Relaxed structures from a DFT study of these cases:
- solid Y(thd)3(bipy); molecular crystal, hypothetical packing copied from the Dy analogue
- gaseous Y(thd)3(bipy); hypothetical packing copied from the Dy analogue

They can include metastable forms, forms that only their symmetry keeps from distorting, and reference structures, such as a clean host or a free molecule. Many lattices were held, and may come from another functional.

The crystal (YC43H65N2O6), relaxed in rev-vdW-DF2 with the lattice free:
{"group": "P-1", "cell": {"a": 10.988, "b": 12.248, "c": 17.271, "alpha": 76.67, "beta": 85.75, "gamma": 69.72}, "sites": [["C", "2i", 0.001, 0.3471, 0.6278], ["C", "2i", 0.0199, 0.8985, 0.1542], ["C", "2i", 0.0258, 0.2581, 0.3104], ["C", "2i", 0.0275, 0.3925, 0.0867], ["C", "2i", 0.0396, 0.3252, 0.0292], ["C", "2i", 0.0658, 0.7049, 0.9862], ["C", "2i", 0.0914, 0.7665, 0.6775], ["C", "2i", 0.1111, 0.5902, 0.5045], ["C", "2i", 0.1147, 0.78, 0.4103], ["C", "2i", 0.1171, 0.6518, 0.4162], ["C", "2i", 0.126, 0.2785, 0.6062], ["C", "2i", 0.1263, 0.0599, 0.8624], ["C", "2i", 0.1342, 0.4298, 0.1058], ["C", "2i", 0.1558, 0.1535, 0.3223], ["C", "2i", 0.1573, 0.9829, 0.9472], ["C", "2i", 0.163, 0.077, 0.4074], ["C", "2i", 0.1633, 0.0769, 0.2615], ["C", "2i", 0.172, 0.1677, 0.8535], ["C", "2i", 0.1802, 0.6681, 0.9438], ["C", "2i", 0.1855, 0.5993, 0.8888], ["C", "2i", 0.1959, 0.5452, 0.1735], ["C", "2i", 0.1976, 0.9859, 0.8013], ["C", "2i", 0.2148, 0.678, 0.6868], ["C", "2i", 0.242, 0.2795, 0.6346], ["C", "2i", 0.2441, 0.5818, 0.3805], ["C", "2i", 0.2585, 0.3905, 0.0734], ["C", "2i", 0.2685, 0.2024, 0.3088], ["C", "2i", 0.3045, 0.147, 0.8667], ["C", "2i", 0.311, 0.8396, 0.6173], ["C", "2i", 0.3213, 0.5111, 0.1432], ["C", "2i", 0.3381, 0.7108, 0.6641], ["C", "2i", 0.3533, 0.4314, 0.0929], ["C", "2i", 0.3575, 0.2375, 0.8628], ["C", "2i", 0.3661, 0.1695, 0.5269], ["C", "2i", 0.3747, 0.2133, 0.6018], ["C", "2i", 0.4113, 0.6909, 0.7417], ["C", "2i", 0.4171, 0.9277, 0.1076], ["C", "2i", 0.4242, 0.6244, 0.6142], ["C", "2i", 0.4417, 0.731, 0.1995], ["C", "2i", 0.4442, 0.1048, 0.6677], ["C", "2i", 0.4524, 0.2992, 0.5833], ["C", "2i", 0.4792, 0.7427, 0.0532], ["C", "2i", 0.4954, 0.7937, 0.1239], ["H", "2i", 0.0221, 0.6372, 0.5337], ["H", "2i", 0.0287, 0.8331, 0.439], ["H", "2i", 0.0436, 0.8429, 0.2147], ["H", "2i", 0.05, 0.977, 0.1488], ["H", "2i", 0.0583, 0.754, 0.0327], ["H", "2i", 0.0779, 0.8455, 0.1124], ["H", "2i", 0.0837, 0.0401, 0.2697], ["H", "2i", 0.085, 0.8592, 0.6563], ["H", "2i", 0.0881, 0.0345, 0.4178], ["H", "2i", 0.1139, 0.0356, 0.9924], ["H", "2i", 0.1149, 0.4976, 0.5102], ["H", "2i", 0.1162, 0.8272, 0.3478], ["H", "2i", 0.118, 0.9097, 0.9557], ["H", "2i", 0.1281, 0.2995, 0.9944], ["H", "2i", 0.132, 0.2293, 0.5603], ["H", "2i", 0.15, 0.132, 0.4517], ["H", "2i", 0.1576, 0.1301, 0.2], ["H", "2i", 0.1628, 0.9103, 0.8055], ["H", "2i", 0.1661, 0.6057, 0.2143], ["H", "2i", 0.1786, 0.0413, 0.7403], ["H", "2i", 0.1947, 0.5876, 0.5375], ["H", "2i", 0.2012, 0.7773, 0.4404], ["H", "2i", 0.2464, 0.4916, 0.3793], ["H", "2i", 0.2551, 0.9054, 0.652], ["H", "2i", 0.2559, 0.0015, 0.2683], ["H", "2i", 0.2574, 0.8575, 0.5616], ["H", "2i", 0.2575, 0.6271, 0.3191], ["H", "2i", 0.2586, 0.0058, 0.4182], ["H", "2i", 0.261, 0.2638, 0.3479], ["H", "2i", 0.2626, 0.9439, 0.9583], ["H", "2i", 0.265, 0.69, 0.954], ["H", "2i", 0.2688, 0.2525, 0.247], ["H", "2i", 0.2736, 0.5649, 0.8554], ["H", "2i", 0.2809, 0.3297, 0.0331], ["H", "2i", 0.3034, 0.95, 0.8112], ["H", "2i", 0.3133, 0.9411, 0.102], ["H", "2i", 0.3145, 0.2436, 0.4782], ["H", "2i", 0.3168, 0.1029, 0.5383], ["H", "2i", 0.3269, 0.5741, 0.4163], ["H", "2i", 0.3406, 0.7396, 0.1889], ["H", "2i", 0.3541, 0.7511, 0.7798], ["H", "2i", 0.3617, 0.1285, 0.3206], ["H", "2i", 0.3691, 0.0547, 0.881], ["H", "2i", 0.3764, 0.7532, 0.0466], ["H", "2i", 0.3765, 0.6361, 0.5574], ["H", "2i", 0.392, 0.546, 0.1597], ["H", "2i", 0.3988, 0.0356, 0.6758], ["H", "2i", 0.4038, 0.8547, 0.6015], ["H", "2i", 0.4059, 0.3764, 0.5349], ["H", "2i", 0.4269, 0.968, 0.1565], ["H", "2i", 0.4325, 0.598, 0.7749], ["H", "2i", 0.4405, 0.131, 0.7248], ["H", "2i", 0.4413, 0.772, 0.2499], ["H", "2i", 0.4449, 0.5314, 0.6466], ["H", "2i", 0.4461, 0.977, 0.0518], ["H", "2i", 0.4488, 0.7473, 0.4359], ["H", "2i", 0.4511, 0.4013, 0.0687], ["H", "2i", 0.4535, 0.9343, 0.3488], ["H", "2i", 0.4587, 0.3332, 0.6358], ["H", "2i", 0.4624, 0.3529, 0.9368], ["H", "2i", 0.4648, 0.1261, 0.5062], ["H", "2i", 0.4837, 0.3585, 0.3995], ["H", "2i", 0.4898, 0.2101, 0.003], ["H", "2i", 0.4959, 0.2932, 0.2719], ["H", "2i", 0.4985, 0.364, 0.7833], ["N", "2i", 0.0848, 0.5693, 0.8738], ["N", "2i", 0.1047, 0.5051, 0.1559], ["O", "2i", 0.0197, 0.5879, 0.3212], ["O", "2i", 0.0315, 0.363, 0.2909], ["O", "2i", 0.0863, 0.271, 0.8345], ["O", "2i", 0.2344, 0.5668, 0.7153], ["O", "2i", 0.247, 0.3347, 0.6882], ["O", "2i", 0.2909, 0.3492, 0.8482], ["Y", "2i", 0.1081, 0.4502, 0.7648]]}

A free molecule (43 C, 65 H, 2 N, 6 O and 1 Y atoms), relaxed in rev-vdW-DF2:
117
pbc="F F F"
H 2.507 -6.014 1.761
H 1.426 -1.021 6.543
H 2.195 -5.294 -0.636
H 0.695 1.212 5.622
H 2.117 -4.362 3.571
H 1.855 -2.887 4.963
H -2.678 -4.054 -0.319
H -2.529 3.694 -0.616
H 3.892 2.369 -1.412
H 1.474 -2.924 -1.079
H 0.428 1.438 3.131
H -2.781 -4.737 -3.791
H -3.646 -4.133 -2.36
H -2.251 -5.234 -2.169
H -1.634 -1.179 -3.588
H -3.281 -1.734 -3.19
H -2.447 -2.393 -4.625
H -0.469 -3.94 -4.364
H 0.099 -4.431 -2.747
H 0.356 -2.752 -3.313
H -3.018 -3.053 4.399
H -2.825 -1.516 3.502
H -1.405 -2.524 3.838
H -1.084 -4.749 2.606
H -2.353 -5.358 1.516
H -2.663 -5.256 3.269
H -4.76 -3.819 2.808
H -4.443 -3.927 1.057
H -4.612 -2.332 1.832
H -2.429 1.492 -3.726
H -0.697 1.071 -3.798
H -1.365 2.315 -4.901
H 0.418 3.896 -4.132
H 1.073 2.734 -2.933
H 0.562 4.361 -2.415
H -1.885 4.966 -2.297
H -3.134 3.804 -2.831
H -2.039 4.552 -4.018
H -1.66 2.208 3.592
H -2.838 3.486 4.001
H -1.392 3.886 3.033
H -4.553 1.434 1.329
H -4.641 1.961 3.034
H -3.417 0.752 2.525
H -4.336 3.868 0.61
H -3.032 4.892 1.277
H -4.386 4.378 2.312
H 2.945 4.566 -1.063
H 2.828 5.627 0.369
H 1.431 4.627 -0.122
H 5.053 3.515 -0.013
H 4.877 4.511 1.451
H 4.949 2.732 1.583
H 2.751 4.663 2.686
H 2.749 2.895 2.947
H 1.328 3.683 2.224
H 5.414 1.252 -2.655
H 4.12 2.033 -3.61
H 5.053 0.688 -4.303
H 3.602 -2.033 -2.183
H 5.099 -1.143 -1.796
H 4.783 -1.661 -3.475
H 2.935 -0.596 -4.822
H 1.99 0.767 -4.16
H 1.729 -0.875 -3.523
O -0.676 -1.589 -1.293
O -1.313 -1.566 1.392
O -0.347 1.308 -1.344
O -1.27 1.258 1.254
O 1.655 1.542 0.888
O 2.047 -0.371 -1.077
C 2.201 -4.996 1.516
C 1.293 -0.872 5.47
C 2.028 -4.603 0.191
C 0.889 0.362 4.966
C 1.98 -4.068 2.531
C 1.53 -1.919 4.583
C -2.057 -3.171 -0.19
C -1.902 2.835 -0.408
C 3.148 1.727 -0.947
C 1.627 -3.292 -0.063
C 0.735 0.496 3.586
C 1.583 -2.767 2.196
C 1.346 -1.71 3.21
C -1.455 -2.606 -1.326
C -1.965 -2.619 1.11
C -1.101 2.329 -1.455
C -1.967 2.263 0.876
C 2.566 2.173 0.261
C 2.876 0.485 -1.545
N 1.403 -2.399 0.909
N 0.949 -0.512 2.732
C -2.65 -4.39 -2.754
C -2.302 -2.05 -3.588
C -0.343 -3.601 -3.323
C -2.475 -2.556 3.579
C -2.17 -4.756 2.418
C -4.219 -3.353 1.968
C -1.416 1.898 -3.882
C 0.329 3.527 -3.096
C -2.098 4.142 -2.996
C -2.158 3.114 3.218
C -3.953 1.664 2.225
C -3.715 4.056 1.499
C 2.531 4.65 -0.047
C 4.568 3.567 0.973
C 2.427 3.697 2.265
C 4.599 1.07 -3.374
C 4.311 -1.28 -2.555
C 2.492 -0.18 -3.902
C -1.705 -3.185 -2.734
C -2.709 -3.319 2.27
C -1.095 2.994 -2.848
C -2.951 2.801 1.936
C 3.033 3.515 0.868
C 3.588 0.049 -2.842
Y 0.224 -0.188 0.292

A free molecule (43 C, 65 H, 2 N, 6 O and 1 Y atoms), relaxed in rev-vdW-DF2:
117
pbc="F F F"
H 2.277 -6.097 1.797
H 1.571 -1.005 6.544
H 2.052 -5.363 -0.606
H 0.841 1.229 5.626
H 1.957 -4.421 3.6
H 1.918 -2.893 4.97
H -2.732 -3.98 -0.385
H -2.543 3.652 -0.581
H 3.892 2.338 -1.485
H 1.473 -2.955 -1.062
H 0.497 1.436 3.141
H -3.69 -3.977 -2.444
H -2.345 -5.138 -2.249
H -2.829 -4.596 -3.871
H -1.533 -1.095 -3.606
H -3.21 -1.585 -3.249
H -2.374 -2.264 -4.673
H 0.383 -2.753 -3.31
H -0.468 -3.897 -4.388
H 0.046 -4.424 -2.763
H -2.643 -1.562 3.552
H -1.335 -2.736 3.791
H -2.983 -3.119 4.367
H -2.649 -5.32 1.357
H -2.89 -5.271 3.121
H -1.286 -4.908 2.426
H -4.836 -3.606 2.775
H -4.56 -3.63 1.013
H -4.544 -2.081 1.893
H -2.281 1.584 -3.773
H -0.545 1.178 -3.775
H -1.169 2.457 -4.865
H 0.538 4.059 -3.951
H 1.168 2.834 -2.801
H 0.616 4.421 -2.205
H -1.849 5 -2.186
H -3.057 3.84 -2.81
H -1.93 4.647 -3.926
H -4.484 1.272 1.398
H -4.585 1.825 3.094
H -3.304 0.672 2.595
H -3.148 4.807 1.283
H -4.47 4.232 2.325
H -4.393 3.705 0.63
H -1.445 3.92 3.029
H -1.606 2.238 3.612
H -2.853 3.45 4.021
H 1.186 4.525 0.15
H 1.937 5.241 1.604
H 1.01 3.711 1.72
H 3.482 4.558 -1.021
H 4.149 5.293 0.456
H 4.899 3.827 -0.214
H 3.936 4.135 2.7
H 4.626 2.634 2.023
H 3.032 2.596 2.824
H 4.202 1.968 -3.629
H 5.103 0.599 -4.314
H 5.459 1.147 -2.659
H 3.545 -2.095 -2.252
H 5.074 -1.267 -1.855
H 4.733 -1.742 -3.542
H 2.026 0.795 -4.171
H 1.713 -0.852 -3.57
H 2.925 -0.583 -4.866
O -0.649 -1.56 -1.3
O -1.292 -1.573 1.381
O -0.286 1.335 -1.307
O -1.214 1.252 1.286
O 1.738 1.482 0.886
O 2.076 -0.412 -1.094
C 2.041 -5.062 1.546
C 1.401 -0.865 5.475
C 1.914 -4.661 0.218
C 0.999 0.37 4.972
C 1.86 -4.121 2.557
C 1.59 -1.925 4.592
C -2.083 -3.12 -0.235
C -1.896 2.807 -0.375
C 3.17 1.695 -0.993
C 1.592 -3.329 -0.043
C 0.803 0.493 3.597
C 1.549 -2.798 2.215
C 1.363 -1.726 3.223
C -1.457 -2.553 -1.357
C -1.975 -2.601 1.076
C -1.054 2.347 -1.41
C -1.95 2.229 0.906
C 2.598 2.145 0.213
C 2.903 0.438 -1.572
N 1.407 -2.424 0.925
N 0.974 -0.526 2.746
C -2.7 -4.27 -2.827
C -2.237 -1.938 -3.629
C -0.35 -3.572 -3.341
C -2.407 -2.636 3.561
C -2.372 -4.786 2.277
C -4.262 -3.145 1.954
C -1.265 2.003 -3.865
C 0.419 3.626 -2.944
C -2.022 4.2 -2.922
C -3.89 1.55 2.284
C -3.782 3.937 1.516
C -2.161 3.108 3.234
C 1.703 4.292 1.094
C 3.936 4.334 -0.043
C 3.69 3.195 2.179
C 4.65 0.991 -3.39
C 4.279 -1.361 -2.613
C 2.497 -0.173 -3.936
C -1.705 -3.105 -2.776
C -2.751 -3.294 2.219
C -1.007 3.062 -2.777
C -2.951 2.732 1.966
C 2.998 3.498 0.835
C 3.603 -0.002 -2.874
Y 0.267 -0.196 0.305
